Computed values

Formula	Space group	Case	Method	Remark	Result
ordered GeSe$_{0.25}$S$_{0.75}$	#2	Cl$_{S}$, ordered compound, not a random alloy, Wyckoff site 2i, 3 × Ge at d$_{avg}$ = 2.44 Å	r²SCAN+rVV10	-	distance from the Cl atom to its nearest neighbour, Ge (charge +1) 2.54 Å; displacement of the Cl atom from the lattice site (charge +1) 0.09 Å; distance from the Cl atom to its nearest neighbour, Ge (charge -1) 2.44 Å; displacement of the Cl atom from the lattice site (charge -1) 0.44 Å
amorphous InZnO_x (In/Zn = 1/2)	-	O atom (bonded to 2 In and 2 Zn; 2.47 Å from the defect) at an O vacancy holding one H (charge -1; as H on metal; the missing O was bonded to 2 In and 2 Zn; nearest metals Zn at 1.9 Å, In at 2.1 Å, Zn at 2.4 Å, In at 2.5 Å and Zn at 2.9 Å)	r²SCAN	such values missed their lab check; a learned potential made the glass; it may ionize in a larger cell; metals trap two of the electrons, and in HSE06 such forms are almost never as stable as charge +1; includes a lasting rearrangement of the glass	quadrupole coupling C_Q of ¹⁷O -1.37 MHz; field-gradient asymmetry η 0.76